{"formula": "Cs₂ZnO₂", "sg": "P2₁/c", "xc": "r2SCAN", "formation enthalpy [eV atom⁻¹]": -1.39}